{"formula": "Mo0.75W0.25Se2 on WSe2", "xc": "HSE06 with r²SCAN's spin-orbit shift", "calculated E_g(WSe₂) [eV]": 1.720, "calculated E_g(Mo₀.₇₅W₀.₂₅Se₂) [eV]": 1.776}
{"formula": "bilayer with HfSe₂ on top of HfSeS", "xc": "HSE06 with r²SCAN's spin-orbit shift", "calculated E_g(HfSeS) [eV]": 1.411, "calculated E_g(HfSe₂) [eV]": 1.132}
{"formula": "bilayer with WSe₂ on top of In2Se3-oct", "xc": "HSE06 with r²SCAN's spin-orbit shift", "remark": "unreliable, as it has next to no gap", "calculated E_g(In₂Se₃-oct) [eV]": 1.504, "calculated E_g(WSe₂) [eV]": 1.720}
{"formula": "bilayer with In2Se3-oct on top of HfNCl", "xc": "HSE06 with r²SCAN's spin-orbit shift", "calculated E_g(HfNCl) [eV]": 3.373, "calculated E_g(In₂Se₃-oct) [eV]": 1.504}
{"formula": "bilayer with MgAl₂S₄ on top of MoSe₂", "xc": "HSE06 with r²SCAN's spin-orbit shift", "calculated E_g(MoSe₂) [eV]": 1.795, "calculated E_g(MgAl₂S₄) [eV]": 3.018}
{"formula": "bilayer with WTe₂ on top of PtSSe", "xc": "HSE06 with r²SCAN's spin-orbit shift", "calculated E_g(PtSSe) [eV]": 2.111, "calculated E_g(WTe₂) [eV]": 1.139}
{"formula": "ZrSSe on HfSe2", "xc": "HSE06 with r²SCAN's spin-orbit shift", "calculated E_g(HfSe₂) [eV]": 1.132, "calculated E_g(ZrSSe) [eV]": 1.376}
{"formula": "bilayer with GeH on top of PtTeSe", "xc": "HSE06 with r²SCAN's spin-orbit shift", "calculated E_g(PtTeSe) [eV]": 1.131, "calculated E_g(GeH) [eV]": 1.952}